Computed values

With r2SCAN+U, we obtain for MgMnV(PO4)2F2 (space group P1) an elastic stiffness C24 of -16.3 GPa, an elastic stiffness C25 of -4.4 GPa, an elastic stiffness C26 of -13.0 GPa, an elastic stiffness C34 of -1.6 GPa, an elastic stiffness C35 of -4.3 GPa and an elastic stiffness C36 of 5.2 GPa.
Calculations on C6H6NBr (space group P21/m) with r2SCAN+rVV10 yield an elastic stiffness C11 of 38.0 GPa, an elastic stiffness C12 of 0.5 GPa, an elastic stiffness C13 of 5.6 GPa, an elastic stiffness C22 of 18.6 GPa, an elastic stiffness C23 of 2.9 GPa and an elastic stiffness C33 of 30.3 GPa.